Simulation summary

Q: What does r2SCAN give for NiAl3 (nickel trialuminide) (space group Pnma) (cementite-type structure, axes c < a < b, in shear on (110) along [001], other stresses relaxed)?
A: The strain perpendicular to the slip plane at a shear strain of 1.4% is 0.0 %, the strain perpendicular to the slip plane at a shear strain of 3.5% is 0.1 %, the strain perpendicular to the slip plane at a shear strain of 7% is 0.4 %, the strain perpendicular to the slip plane at a shear strain of 8.8% is 0.5 %, the strain perpendicular to the slip plane at a shear strain of 10.5% is 0.8 % and the strain perpendicular to the slip plane at a shear strain of 12.2% is 0.9 %.

Task: estimate the HSE06 result for a Si dangling bond (backed by three N) with added H near the interface of Si3N4 on the polar faces of Al0.25Ga0.75N (5.1 Å into the amorphous Si3N4 from interface 2, the N face, (000-1), of Al0.25Ga0.75N against Si3N4) (remark: one site in one model; a lower structure may be missing; not checked against measurements).
Answer: EB for H relative to H_i 5.7 Å into a-Si3N4 (EF at Al0.25Ga0.75N midgap, EB > 0 bound) 1.27 eV

Task: estimate the rev-vdW-DF2 result for one H atom replacing an Co atom in the topmost plane of the spin-polarized, ferromagnetic Co(0001) surface (H at the vacancy edge, cost of creating the vacancy included) (remark: metastable, as the impurity lies lower away from the site).
Answer: height of H relative to the top atomic plane of the clean surface 0.95 Å, distance of H from the ideal lattice position 1.84 Å, distance between H and the closest Co atom 1.66 Å, H Bader charge -0.26 e, slab magnetic moment change -1.7 Bohr magnetons and maximum displacement of the host atoms 0.04 Å

Task: estimate the CCSD(T)//ωB97X-D3(BJ) result for the gas-phase dissociative electron attachment e⁻ + AsMe2(OtBu) → AsMe2 + OtBu⁻ (remark: not checked against measurements).
Answer: thermochemical threshold Eth(0 K) 1.35 eV

Task: estimate the ωB97X-D3(BJ) result for the transition state for the protolysis reaction IrCl3 + (CH3)2NNH2 → Ir(CH3N(CH3)NH)Cl2 + HCl in the gas phase (reaction path with spin multiplicity 3).
Answer: breaking Ir–Cl bond length 2.76 Å, Mayer bond order (MBO) of the Ir–Cl bond being broken 0.29, breaking H–N bond length 1.45 Å, Mayer bond order (MBO) of the H–N bond being broken 0.23, interatomic distance R(Ir-N) of the incipient bond 2.05 Å and Mayer bond index for the forming Ir-N bond 1.21

Task: estimate the r2SCAN result for an O atom (bonded to 2 In and 1 Ga; 3.12 Å from the defect) at an O vacancy (charge +2; the missing O was bonded to 2 In and 1 Ga; nearest metals Ga at 2.1 Å, In at 2.2 Å, In at 2.4 Å, Ga at 2.9 Å and Ga at 3.4 Å) in a-In-Ga-O (cation ratio In:Ga = 1:2) (remark: not checked against measurements; a learned potential made the glass; without the cell's charged background, about 0.2 eV higher per unit of positive charge; with the core hole its sign may differ).
Answer: initial-state contribution to the O 1s binding energy shift from the average over O atoms in the defect-free film 0.02 eV and initial-state ΔBE(O 1s) vs. the same atom without the defect -0.04 eV

Task: estimate the r2SCAN+rVV10 result for the reaction PH2C(CH3)3(g) → PHC(CH3)3* + H* (dissociative adsorption; PHC(CH3)3 goes to the Ga atom and H to the As atom) at the two atoms of one dimer (bare Ga and bare As) on (001)-oriented GaAs with a clean c(4×4)α surface (dimer located midway along its block, lateral cell area 1.28 nm²) (remark: not checked against measurements).
Answer: E_ads before reaction (negative = bound) -1.35 eV and E_rxn (product vs. separated reactants) -0.69 eV

Q: What does PW6B95-D3(BJ)//ωB97X-D3(BJ) give for the gas-phase ligand exchange Ru(CH2CHCH2)2(cod) + SiH3N(CH3)2 → Ru(CH2CHCH2)(N(CH3)2)(cod) + SiH3CH2CHCH2 (cod: 1,5-cyclooctadiene) (remark: not checked against measurements; part of the path wasn't followed, so the barrier may be higher)?
A: The enthalpy of activation at 298 K measured from the separated reactants along the singlet path is 172.7 kJ mol⁻¹.

Task: estimate the HSE06-D3(BJ)//r2SCAN+rVV10 result for the reaction GeCl2(g) + H* → GeHCl2* (insertion in a surface bond) at a surface Ge atom on Ge(001)-(2×1)-H surface (cell cross-section 2.56 nm² parallel to the surface) (remark: not checked against measurements).
Answer: E_ads before reaction (negative = bound) -0.87 eV and E_rxn (product vs. separated reactants) -1.30 eV

Task: estimate the LAK + Landauer transport result for W at the Σ3(112)[1-10] symmetric tilt GB in fcc Ir (sitting substitutionally on Ir positions, solute excess counted as 2.76 solute atoms per nm²) (remark: the same calculation in r2SCAN missed its lab check on pure metals' clean boundaries; the solute hardly binds there; the solute's site lies off the boundary plane; may not be converged).
Answer: ΔRA relative to the clean boundary 0.079 fΩ m², RA 0.682 fΩ m², R̄ 57.3 % and area-normalised Landauer conductance, G/A 0.8411 ×10¹⁵ S/m²

Task: estimate the RPBE//rev-vdW-DF2 result for cyclo[CCHCHCHCCHCHCH](ads) → CHCHCCHCHCHCCH(ads) on Rh(100) (remark: not checked against measurements).
Answer: surface reaction energy ΔE, each adsorbate in its own cell -1.23 eV

Task: estimate the ωB97M-V/C-PCM//B3LYP-D4 result for the aqueous cleavage of the Si-O bond of Si(OH)2-O in the ring Si(OH)2O(SiH2O) (a cluster model of strained SiO2) by H3PO4 (3 further explicit waters, etchant at 1 mol/L, associative path) (remark: this method missed its lab check; no saddle was found, so a constrained structure stands in for it).
Answer: ΔG_TS2 (Si-O breaking + 3 H transfers, T = 25 °C, relative to the free reactants) 13.6 kJ mol⁻¹

Q: What does DD-PBE0 on r2SCAN geometries give for an Ni atom dissolved interstitially in amorphous TiSi2O6 (q = 0, cell-to-cell mean) (remark: not checked against measurements; a learned potential made the glass; an electronic state is unsure)?
A: The ΔE‡ for 10 Å migration from the lowest-energy site is 1.21 eV.

Q: What does r2SCAN give for a nearest-neighbor V_O–Zr_Hf pair in monoclinic hafnium(IV) oxide (charge -2, on the O site with 4 Hf at 2.14 to 2.25 Å, atom: O with 2 Hf at 1.99 to 2.08 Å and 1 Zr at 2.14 Å, 2.1 Å from the defect) (remark: the ground state's spin is unsure; the vacancy's electrons may be shared out unevenly)?
A: The ground-state q_Bader(O) is -1.29 e and the Bader charge difference Δq of O (defective minus pristine crystal) is 0.00 e.

Q: What does r2SCAN give for an H atom (neighbours Zn at 1.80 Å (which has 3 O), In at 1.87 Å (5 O), In at 2.38 Å (4 O); nearest O at 2.63 and 2.75 Å) at an O vacancy holding one H (charge 0; as H on metal; the missing O was bonded to 3 In and 1 Zn; nearest metals Zn at 1.9 Å, In at 2.0 Å, In at 2.3 Å, In at 2.6 Å and Zn at 3.7 Å) in amorphous In-Ga-Zn oxide (In:Ga:Zn = 1:1:2) (remark: a learned potential made the glass; it may ionize in a larger cell; this form is never the stable one in HSE06)?
A: The s contribution to the local spin moment in the PAW sphere is 0.019 electrons.

Q: What does HSE06 give for a nearest-neighbor Al_Y–Al_Y pair in cubic yttrium sesquioxide (charge +1, spin 1/2, on the Y site with 6 O at a mean 2.28 Å and the Y site with 6 O at a mean 2.28 Å, about C1 symmetry, nucleus: Y with 6 O at 2.24 to 2.34 Å, 3.83 Å from the atom with the most spin) (remark: a lower, rearranged state exists; the isotropic part lacks core polarization)?
A: The ⁸⁹Y isotropic hyperfine coupling constant is 1.03 MHz and the ⁸⁹Y dipolar hyperfine coupling constant T (A∥ = A_iso + 2T) is 0.03 MHz.